Simulation summary

RPBE//rev-vdW-DF2 predicts that the reaction TiCp(NH)Cl2* → Ti(HCl)CpNCl* on N/Ti-terminated TiN(100) (remark: only an estimate, as no saddle converged) has an E_TS − E_IS, with the adsorbed reactant as initial state of 2.85 eV.
DFT-HSE06 predicts that F interstitial in amorphous In-Ga-Zn-O (In:Ga:Zn = 2:1:2) (fluoride site at q = -1, bond lengths F–Zn 2.06 and 2.09 Å, F–In 2.37 Å, E_F at the CBM, relative to ½F2) (remark: a learned potential made the glass; not checked against measurements; one site in one model) has a formation energy in charge state -1 of -2.84 eV.